First-principles data

NiPt₂ (space group P6₃/mmc, No. 194) was studied in DFT-r2SCAN, where its bulk modulus equals 228 GPa. Within DFT-r2SCAN, PbSm₂ZrO₇ (space group Ama2, No. 40) is found to have a volume of 13.9 Å³/atom. Within DFT-HSE06, thiospinel MnCr₂S₄ is found to have a computed least direct gap of 2.58 eV. The (111) surface of PtAg3 (space group Pm-3m) was studied in RPBE, where its adsorption energy of H by RPBE equals -0.24 eV. K₄PbF₆ (space group R3̄c, No. 167) was studied in r2SCAN+rVV10, where its computed band gap equals 5.28 eV. LiCuGa₂O₄ (space group Pc, No. 7) was studied in DFT-r2SCAN, where its net moment equals 0.00 μB/atom. Within DFT-HSE06, Ba2ErNbO6 (space group I4/m) (remark: 4f levels left out) is found to have a computed band gap of 4.56 eV. Within DFT-r2SCAN, a (110)-oriented surface of Zr₃Sb (space group P4₂/n, No. 86) is found to have a surface energy of 1.35 J/m2. Within the study of a defect in DD-RSH-CAM (with r2SCAN+rVV10's lattice and size correction), interstitial H in Hf₃Sn₅O₁₆ (space group C2, No. 5) is found to have an interstitial hydrogen's donor level below the conduction-band bottom, by DD-RSH-CAM of 0.15 eV, a defect's acceptor level by DD-RSH-CAM, above the valence-band top of 5.92 eV, a defect's deepest level by DD-RSH-CAM, from the nearer band edge of 0.15 eV and a formation energy of interstitial H⁺ at the valence-band top, from H2 gas, by DD-RSH-CAM of -3.53 eV. HgB₁₈As₄P₁₆ (space group P4̄2m, No. 111) was studied in DFT-r2SCAN, where its density equals 3.92 g/cm³, its energy above competing phases equals 28 meV/atom and its cohesive energy equals 4.92 eV/atom. Within DFT-r2SCAN, PtCu6Ga (space group Fm-3m) is found to have a volume of 12.4 Å³/atom. Within DFT-HSE06, La₁₁AuNb₄O₂₈ (space group P1, No. 1) is found to have a computed band gap of 3.70 eV.